Calculated properties

formula & space group & method & result \\
\hline
BaSrPbS4 & P21/m & PBEsol & formation energy -1.24 eV per atom \\
InGa$_5$NP$_4$As & R3, #146 & PET-OMAD-S (machine-learned potential) & volume 19.6 Å³ per atom \\